Computed values

[r2SCAN] PuAu5 (P6/mmm): D(E) averaged from about 0.2 eV below to about 0.2 eV above EF = 0.984 states/eV per atom, spin polarisation near the Fermi level = 63.65 %, largest local magnetic moment (spin contribution) = 5.311 μB
[rev-vdW-DF2] BaRh2P2 (I4/mmm, No. 139): D(E) averaged from about 0.2 eV below to about 0.2 eV above EF = 0.689 states/eV per atom